low-density a-InGaZnO4 (ρ = 4.75 g/cm³), O atom (bonded to 2 Ga and 1 Zn; 3.91 Å from the defect) at interstitial H (charge -1; as H on metal; nearest metals Ga at 1.6 Å, In at 2.6 Å, Zn at 2.7 Å, In at 3.4 Å and Ga at 3.6 Å)
functional: LAK on r²SCAN geometries
remark: such values missed their lab check; a learned potential made the glass; usually not the lowest form at this charge
quadrupole coupling C_Q of ¹⁷O: -4.58 MHz

AlMe2Cl adsorbed on α-cristobalite SiO2(101) with 4.9 Si-CH3 per nm², coverage 0.61 per nm², intact
functional: r²SCAN+rVV10
shortest bond from adsorbate Al to surface O: 2.08 Å
largest change in Al-Cl bond length on adsorption: 0.040 Å
largest change in Al-C bond length on adsorption: 0.023 Å